{"formula": "Na3AlH6", "sg": "P21/c", "xc": "r2SCAN+SOC", "spin-orbit-induced spin splitting in the valence band [meV]": 0.00, "valence-band spin-splitting coefficient α [eV Å]": 0.00, "conduction-electron spin splitting [meV]": 0.00, "CB spin-splitting coefficient α [eV Å]": 0.00}
{"formula": "CsMg4P3", "sg": "P4/mmm", "xc": "r2SCAN+SOC", "spin-orbit-induced spin splitting in the valence band [meV]": 0.00, "valence-band spin-splitting coefficient α [eV Å]": 0.00, "conduction-electron spin splitting [meV]": 0.00, "CB spin-splitting coefficient α [eV Å]": 0.00}
{"formula": "LiAlSeS", "sg": "Cc", "xc": "r2SCAN+SOC", "spin-orbit-induced spin splitting in the valence band [meV]": 5, "valence-band spin-splitting coefficient α [eV Å]": 0.11, "conduction-electron spin splitting [meV]": 0.00}
{"formula": "In6S7", "sg": "P21/m", "xc": "r2SCAN+SOC", "spin-orbit-induced spin splitting in the valence band [meV]": 0.00, "valence-band spin-splitting coefficient α [eV Å]": 0.00, "conduction-electron spin splitting [meV]": 0.00, "CB spin-splitting coefficient α [eV Å]": 0.00}
{"formula": "ordered Cs1.5Rb0.5AuSb", "sg": "Pm", "xc": "r2SCAN+SOC", "spin-orbit-induced spin splitting in the valence band [meV]": 0.00, "valence-band spin-splitting coefficient α [eV Å]": 0.09, "conduction-electron spin splitting [meV]": 0.00, "CB spin-splitting coefficient α [eV Å]": 0.11}
{"formula": "Nb2Ni3Se8", "sg": "Pbam", "xc": "r2SCAN+SOC", "spin-orbit-induced spin splitting in the valence band [meV]": 0.00, "valence-band spin-splitting coefficient α [eV Å]": 0.00, "conduction-electron spin splitting [meV]": 0.00, "CB spin-splitting coefficient α [eV Å]": 0.00}
{"formula": "Li2MgPdO4", "sg": "P2/m", "xc": "r2SCAN+SOC", "spin-orbit-induced spin splitting in the valence band [meV]": 0.00, "valence-band spin-splitting coefficient α [eV Å]": 0.00, "conduction-electron spin splitting [meV]": 0.00, "CB spin-splitting coefficient α [eV Å]": 0.00}
{"formula": "CsF5", "sg": "P63/mmc", "xc": "r2SCAN+SOC", "spin-orbit-induced spin splitting in the valence band [meV]": 0.00, "valence-band spin-splitting coefficient α [eV Å]": 0.00, "conduction-electron spin splitting [meV]": 0.00, "CB spin-splitting coefficient α [eV Å]": 0.00}
{"formula": "Ti3O3N2", "sg": "Cm", "xc": "r2SCAN+SOC", "spin-orbit-induced spin splitting in the valence band [meV]": 0.00, "conduction-electron spin splitting [meV]": 1}
{"formula": "C18H10Cl2O2S2", "sg": "P-1", "xc": "r2SCAN+SOC", "spin-orbit-induced spin splitting in the valence band [meV]": 0.00, "valence-band spin-splitting coefficient α [eV Å]": 0.00, "conduction-electron spin splitting [meV]": 0.00, "CB spin-splitting coefficient α [eV Å]": 0.00}
{"formula": "K2PtH6", "sg": "Fm-3m", "xc": "r2SCAN+SOC", "spin-orbit-induced spin splitting in the valence band [meV]": 0.00, "valence-band spin-splitting coefficient α [eV Å]": 0.00, "conduction-electron spin splitting [meV]": 0.00, "CB spin-splitting coefficient α [eV Å]": 0.00}
{"formula": "CaAs2O6", "sg": "P63/mcm", "xc": "r2SCAN+SOC", "spin-orbit-induced spin splitting in the valence band [meV]": 0.00, "valence-band spin-splitting coefficient α [eV Å]": 0.00, "conduction-electron spin splitting [meV]": 0.00, "CB spin-splitting coefficient α [eV Å]": 0.00}
{"formula": "C3H4N4O", "sg": "P21/c", "xc": "r2SCAN+SOC", "spin-orbit-induced spin splitting in the valence band [meV]": 0.00, "valence-band spin-splitting coefficient α [eV Å]": 0.00, "conduction-electron spin splitting [meV]": 0.00, "CB spin-splitting coefficient α [eV Å]": 0.00}
{"formula": "Li3InBr6", "sg": "C2/c", "xc": "r2SCAN+SOC", "spin-orbit-induced spin splitting in the valence band [meV]": 0.00, "valence-band spin-splitting coefficient α [eV Å]": 0.00, "conduction-electron spin splitting [meV]": 0.00, "CB spin-splitting coefficient α [eV Å]": 0.00}
{"formula": "SrAsSe3", "sg": "P21/c", "xc": "r2SCAN+SOC", "spin-orbit-induced spin splitting in the valence band [meV]": 0.00, "valence-band spin-splitting coefficient α [eV Å]": 0.00, "conduction-electron spin splitting [meV]": 0.00, "CB spin-splitting coefficient α [eV Å]": 0.00}
{"formula": "Rb3MgHg2F9", "sg": "P-3m1", "xc": "r2SCAN+SOC", "spin-orbit-induced spin splitting in the valence band [meV]": 0.00, "valence-band spin-splitting coefficient α [eV Å]": 0.00, "conduction-electron spin splitting [meV]": 0.00, "CB spin-splitting coefficient α [eV Å]": 0.00}
{"formula": "Cs2(OH)Br", "sg": "P21/m", "xc": "r2SCAN+SOC", "spin-orbit-induced spin splitting in the valence band [meV]": 0.00, "valence-band spin-splitting coefficient α [eV Å]": 0.00, "conduction-electron spin splitting [meV]": 0.00, "CB spin-splitting coefficient α [eV Å]": 0.00}
{"formula": "C18H14N4O2", "sg": "P-1", "xc": "r2SCAN+SOC", "spin-orbit-induced spin splitting in the valence band [meV]": 0.00, "valence-band spin-splitting coefficient α [eV Å]": 0.00, "conduction-electron spin splitting [meV]": 0.00, "CB spin-splitting coefficient α [eV Å]": 0.00}
{"formula": "CsNaPtBr6", "sg": "P312", "xc": "r2SCAN+SOC", "spin-orbit-induced spin splitting in the valence band [meV]": 90, "conduction-electron spin splitting [meV]": 13}
{"formula": "CsBiCdCl6", "sg": "P312", "xc": "r2SCAN+SOC", "spin-orbit-induced spin splitting in the valence band [meV]": 11, "conduction-electron spin splitting [meV]": 240}
{"formula": "AgScSe2", "sg": "R3m", "xc": "r2SCAN+SOC", "spin-orbit-induced spin splitting in the valence band [meV]": 0.00, "valence-band spin-splitting coefficient α [eV Å]": 0.09, "conduction-electron spin splitting [meV]": 0.00, "CB spin-splitting coefficient α [eV Å]": 0.06}
{"formula": "BaZnS2", "sg": "Pnma", "xc": "r2SCAN+SOC", "spin-orbit-induced spin splitting in the valence band [meV]": 0.00, "valence-band spin-splitting coefficient α [eV Å]": 0.00, "conduction-electron spin splitting [meV]": 0.00, "CB spin-splitting coefficient α [eV Å]": 0.00}
{"formula": "Ga2Te2Se", "sg": "Cc", "xc": "r2SCAN+SOC", "spin-orbit-induced spin splitting in the valence band [meV]": 23, "valence-band spin-splitting coefficient α [eV Å]": 0.33, "conduction-electron spin splitting [meV]": 0.00, "CB spin-splitting coefficient α [eV Å]": 0.31}
{"formula": "In11Sb3O24", "sg": "P1", "xc": "r2SCAN+SOC", "spin-orbit-induced spin splitting in the valence band [meV]": 1, "conduction-electron spin splitting [meV]": 0.00}